r2SCAN predicts that SrCaHfRuO6 in F-43m has an electronic density of states near the Fermi level (within about 0.2 eV) of 0.256 states/eV per atom, a spin polarization near EF of -100 % and a maximum spin magnetic moment on a single atom of 1.486 μB.

PW91 predicts that Al1 B3 P4 in P4̄3m (+4.5% axial strain along [111] at fixed cross-section) has a hole effective mass (harmonic mean over directions) of 0.312 m₀.

PBEsol gives Mo1 W4 in C2/m (+0.8% biaxial strain parallel to (100)) a cell length a of 12.90 Å, a unit-cell parameter b of 4.485 Å, a lattice constant c of 2.758 Å, a calculated density of 17.47 g/cm³, an average nearest-neighbor distance of 2.711 Å and a shortest Mo nearest-neighbour distance of 2.711 Å.

PBE predicts that Cd1 Cl6 Pb1 Rb2 in P4/mmm (under 4.5 GPa) has a calculated bandgap of 0.56 eV.

SevenNet-l3i5 (machine-learned potential) predicts that Cl4 Cs1 In1 in R3̄m has a volume of 32.1 Å^3/atom.

PET-MAD-S 1.6 (machine-learned potential) gives cementite-type trinickel carbide (uniaxially strained by +2.4% along [001]) a strain energy per atom of 3.575 meV/atom and a uniaxial stress (tension positive) of 5.247 GPa.

PBEsol predicts that a two-dimensional structure of indium(II) sulfide (uniaxial ΔL/L0 = -0.75% along the in-plane direction orthogonal to a shortest lattice vector) has an E_vac − E_CBM of 4.73 eV.

SCAN gives sodium ferrite in C2/m (-1% biaxial strain parallel to (100)) a maximum spin magnetic moment on a single atom of 4.077 μB. As measured, unstrained NaFeO2 (β, Pna21) has an ordered moment of 4.2 μB (for Fe, 290 K).

PW91+U gives Fe3 In1 O6 in R3 (remark: doubtful) a hole effective mass (harmonic mean over directions) of 1.638 m₀.

r2SCAN gives Al2 Ti1 in Fm3̄m (keeping the PtAl₂ lattice) an electronic density of states near the Fermi level (within about 0.2 eV) of 0.540 states/eV per atom and an average Fermi velocity of 5.016 10⁵ m/s.

PBE predicts that ScYN2 in C2/m has a calculated density of 5.111 g/cm³, an average nearest-neighbor distance of 2.314 Å, a cell length a of 14.59 Å, a unit-cell parameter b of 3.329 Å, a lattice constant c of 6.673 Å and an angle between the a and c axes of the conventional cell of 103.2 degrees.

LDA gives B2 N1 P1 in R3m (ε_biax = -2.4% in the (0001) plane, all other strains zero) a lowest Γ-point phonon frequency excluding acoustic modes (imaginary reported as negative) of 291.0 cm-1.

GW (G0W0 from LDA) predicts that potassium iodide in Pm3̄m (+2.4% biaxial strain parallel to (110)) has a calculated minimum vertical band gap of 5.468 eV. Experimentally, unstrained KI (Fm-3m) has a band gap of 6.3 eV.

PBE+U predicts that Cd3 F12 Mn1 Rb4 in R3̄m has a volume of 18.7 Å^3/atom.

LDA gives a two-dimensional structure of molybdenum(IV) sulfide (keeping the MoSe₂ lattice) an E_vac − E_CBM of 4.84 eV.

SevenNet-0 (machine-learned potential) gives Mg5 S6 Zn1 in C2/m (uniaxially strained by -2% along [100]) a volume of 17.5 Å^3/atom.